DFT results

MgScCu2 in P63/mmc | MS-B86bl | near-Fermi-level density of states (DOS, window half-width ≈ 0.2 eV): 0.693 states/eV per atom
trigonal ZrNbCAs in No. 164 | PET-OMat-S (machine-learned potential) | Hill shear modulus: 109.6 GPa | Hill Young's modulus EH: 273.2 GPa | elastic tensor component C11: 290.3 GPa | elastic tensor component C12: 101.1 GPa | elastic tensor component C13: 129.9 GPa | elastic tensor component C33: 318.7 GPa
monoclinic Hf5TiN6 in No. 10, neutral missing hafnium atom (site 3 of 3), calculated in a cell of 24 atoms | HSE | near-Fermi-level density of states (DOS, window half-width ≈ 0.4 eV): 0.236 states/eV per atom
trigonal Mo2CrRuN4 in No. 164, (10-10)-oriented surface, 9.7 Å thick | GGA-PBEsol (remark: doubtful) | ⟨dNN⟩: 2.028 Å | slab thickness between the outermost nuclei: 8.393 Å | smallest interatomic separation: 1.930 Å
rhombohedral SrIn2P2 in No. 166, zinc replacing indium, 1 out of 14 | r²SCAN | unit-cell parameter a: 4.128 Å | unit-cell parameter c: 26.56 Å | average distance from the impurity site to the 4 nearest atoms: 2.528 Å | ΔV/V (per-atom volumes): -1.165 %
UCo4B in P6/mmm | r²SCAN (remark: doubtful) | near-Fermi-level density of states (DOS, window half-width ≈ 0.4 eV): 0.889 states/eV per atom | DOS spin polarization near EF: -53.09 % | maximum local spin moment: 2.362 μ_B
orthorhombic Ti6Co5 in No. 65, neutral interstitial hydrogen atom, calculated in a cell of 33 atoms | r²SCAN | near-Fermi-level density of states (DOS, window half-width ≈ 0.4 eV): 0.719 states/eV per atom | DOS spin polarization near EF: 43.90 %
rhombohedral Y8GeSe3S3 in No. 166, neutral missing selenium atom, 30-atom cell, chemical potentials of the pure elements | GGA-PBEsol | energy of formation: 4.03 eV
tetragonal CaZn4Al2 in No. 139, thallium replacing aluminum, 1 out of 8 | r²SCAN | unit-cell parameter a: 6.808 Å | unit-cell parameter c: 5.327 Å | average distance from the impurity site to the 10 nearest atoms: 2.987 Å | ΔV/V (per-atom volumes): 3.648 %
monoclinic In4GaAs4Sb in No. 8, neutral missing arsenic atom (site 1 of 4), 30-atom cell, chemical potentials of the pure elements | SevenNet-l3i5+D3(BJ) (machine-learned potential) | energy of formation: 1.71 eV
orthorhombic Ga8P6AsSb in No. 38, neutral missing phosphorus atom (site 3 of 3), calculated in a cell of 32 atoms | HSE | calculated widest gap in the density of states around EF: 0.591 eV | calculated highest occupied to lowest unoccupied eigenvalue gap: 0.000 eV
cubic CoNiAs in No. 216, (110)-oriented surface, 9.5 Å thick | HSE03 (remark: doubtful: it includes the strain energy of another functional's geometry) | surface formation energy: 1.35 J/m2
rhombohedral Rh3Ga4 in No. 166, neutral missing rhodium atom (14-fold site), calculated in a cell of 28 atoms | r²SCAN | average outward displacement of the defect's nearest neighbors: -0.015 Å | max. displacement of host atoms: 0.078 Å
tetragonal Hf3ZrIr4Sb4 in No. 111 | GGA-PBEsol | near-Fermi-level density of states (DOS, window half-width ≈ 0.4 eV): 0.319 states/eV per atom | Hill shear modulus: 63.89 GPa | Hill Young's modulus EH: 168.4 GPa | elastic tensor component C11: 251.1 GPa | elastic tensor component C12: 108.7 GPa | elastic tensor component C13: 107.4 GPa
CdHg2Zn2Te5 in R3m, (010) surface, 8.9 Å film | GGA-PBEsol | calculated energy band gap: 1.15 eV
Ta2Sn3SSe9 in P1, neutral Se vacancy (site 5 of 9), 30-atom cell, from the pure elements | HSE06+D3(BJ) (remark: doubtful: it includes the strain energy of another functional's geometry) | energy of formation: 2.04 eV